Simulation summary

## 4H-SiC, boron–boron defect pair (BSi–BC), 4H polytype, charge state 0, point group Cs
PBEsol at r²SCAN's lattice results
mean separation of 3 neighboring carbon atoms from the defect's boron atom closest to carbon: 1.639 Å
mean separation of 3 neighboring silicon atoms from the defect's boron atom closest to silicon: 1.933 Å